Simulation summary

Si5C (No. 164), substitutional B impurity at the C site, 1 in 6
functional: HSEsol
electronic DOS in a window of about ±0.4 eV centered on the Fermi energy: 0.071 states/eV per atom

Sr3Ca3SnSi2 (No. 190)
functional: GGA-PBEsol
V/N: 30.9 Å^3/atom

ordered GeSe0.25Te0.75 (No. 8), substitutional P impurity at the Se site, 1 in 4
functional: HSE06
remark: doubtful: it includes the strain energy of another functional's geometry
substitution energy: 1.06 eV

Rb2LiLuCl6 (No. 225)
functional: MACE-MPA-0 (machine-learned potential)
Voigt–Reuss–Hill shear modulus: 7.72 GPa
E_VRH: 20.53 GPa
C11: 26.79 GPa
C12: 16.60 GPa
C44: 10.20 GPa
polycrystalline Poisson's ratio ν (Hill average): 0.329

MgAg2SiS4(100) surface (No. 121), 8.2 Å film
functional: r2SCAN+D3(BJ)
IP: 5.82 eV

Ti3Co2Cu3 (No. 189), substitutional Ag impurity at the Cu site, 1 in 9
functional: r²SCAN
lattice constant a: 6.586 Å
c lattice constant: 2.852 Å
average distance from the dopant site to its 12 nearest neighbors: 2.780 Å
change in average atomic volume: 1.478 %

La4FeCuCo2Ge8 (Cm)
functional: r²SCAN
calculated electronic band gap: 0.00 eV

TiTaWMo (No. 216), neutral Ti-on-W antisite defect, 32-atom cell, from the pure elements
functional: HSE06
remark: doubtful: it includes the strain energy of another functional's geometry
E_form: -0.09 eV

Ba8Pd3Cu (No. 166), substitutional Ni impurity at the Pd site, 1 in 6
functional: r2SCAN+rVV10
substitution energy: 1.59 eV

Mo2RhPt (No. 25), neutral Pt-on-Rh antisite defect, 32-atom cell
functional: HSE06
electronic DOS in a window of about ±0.4 eV centered on the Fermi energy: 0.447 states/eV per atom

CrFe3Ir4 (No. 139)
functional: PET-OMat-S (machine-learned potential)
C44: 243.2 GPa
polycrystalline Poisson's ratio ν (Hill average): 0.184
polycrystalline P-wave velocity: 5.484 km/s
v_t (polycrystal): 3.412 km/s
Debye temperature from elastic wave velocities: 480.9 K

Pd2Si (Fm-3m), (111) surface, 13.1 Å film
functional: HISS
workfunction: 4.42 eV
measured: Pd2Si (P-62m): work function = 5.1 eV